DFT results

Q: What does r²SCAN+rVV10 with HSE06 band edges give for CuGaSe2 (110)/orthorhombic BaTiO3 (010)?
A: The valence offset (film less substrate) is 2.97 eV and the conduction offset (film less substrate) is 0.82 eV.